Simulation summary

According to DFT (r2SCAN), V₃Te in Pm-3n, no. 223 has an average QTAIM charge of V of 0.47 e and an average QTAIM charge of Te of -1.41 e.
At the DFT (r2SCAN) level, VFeSi₂ in Immm, no. 71 shows an average QTAIM charge of V of 1.03 e, an average QTAIM charge of Fe of -0.56 e and an average QTAIM charge of Si of -0.24 e.
At the DFT (r2SCAN) level, Ta₆MnAl₆ in R-3m, no. 166 shows an average QTAIM charge of Ta of 0.18 e, an average QTAIM charge of Mn of -2.39 e and an average QTAIM charge of Al of 0.22 e.
At the DFT (r2SCAN) level, Y₂VRu₃ in P6₃/mmc, no. 194 shows an average QTAIM charge of Y of 1.52 e, an average QTAIM charge of V of 0.80 e and an average QTAIM charge of Ru of -1.28 e.
According to DFT (r2SCAN), SmFe4Al8 in I4/mmm has an average QTAIM charge of Sm of 1.33 e, an average QTAIM charge of Fe of -1.77 e and an average QTAIM charge of Al of 0.72 e.
According to DFT (r2SCAN), K₃Zn₂HF₆ in I4/mmm, no. 139 has an average QTAIM charge of K of 0.89 e, an average QTAIM charge of Zn of 1.38 e, an average QTAIM charge of H of -0.49 e and an average QTAIM charge of F of -0.82 e.
According to r2SCAN+U, RbPu₂F₈ in C2/m, no. 12 has an average QTAIM charge of Rb of 0.93 e, an average QTAIM charge of Pu of 2.62 e and an average QTAIM charge of F of -0.77 e.
According to DFT (r2SCAN), PrPtSn in P-62m, no. 189 has an average QTAIM charge of Pr of 1.57 e, an average QTAIM charge of Pt of -1.58 e and an average QTAIM charge of Sn of 0.02 e.
According to DFT (r2SCAN), MnRh4 in I4/m has an average QTAIM charge of Mn of 0.88 e and an average QTAIM charge of Rh of -0.22 e.
According to DFT (r2SCAN), Sc₄MgAgIn₂ in R-3m, no. 166 has an average QTAIM charge of Sc of 1.36 e, an average QTAIM charge of Mg of 1.03 e, an average QTAIM charge of Ag of -1.58 e and an average QTAIM charge of In of -2.45 e.
According to DFT (r2SCAN), CaPd4Ge2 in P42/mnm has an average QTAIM charge of Ca of 1.43 e, an average QTAIM charge of Pd of -0.42 e and an average QTAIM charge of Ge of 0.13 e.
According to r2SCAN+rVV10, Sb3TeAt7 in P3m1 has an average QTAIM charge of Sb of 0.76 e, an average QTAIM charge of Te of -0.35 e and an average QTAIM charge of At of -0.28 e.